DFT results

## BiCdSe2I (C2/m, #12), p-type conduction
r²SCAN + SOC results
remark: The undoped crystal's own electrons and holes change the coefficient by 10 μV/K or more up to 10¹⁸ per cm³ at 900 K, and the second set's often at heavier doping and lower temperature too. Those values hang on the gap, and on giving electrons and holes the same relaxation time. r2SCAN usually makes a gap too narrow. HSE06 gives these bands a gap of 1.58 eV
S at carrier concentration 1e+18 cm⁻³ and T = 600 K: 730 μV/K
S at carrier concentration 1e+19 cm⁻³ and T = 600 K: 533 μV/K
S at carrier concentration 1e+20 cm⁻³ and T = 600 K: 340 μV/K
S at carrier concentration 1e+21 cm⁻³ and T = 600 K: 168 μV/K

## YTeO3(NO3) (Cmce, #64), p-type conduction
HSE06 + SOC results
S at carrier concentration 1e+18 cm⁻³ and T = 600 K: 712 μV/K
S at carrier concentration 1e+19 cm⁻³ and T = 600 K: 513 μV/K
S at carrier concentration 1e+20 cm⁻³ and T = 600 K: 316 μV/K
S at carrier concentration 1e+21 cm⁻³ and T = 600 K: 131 μV/K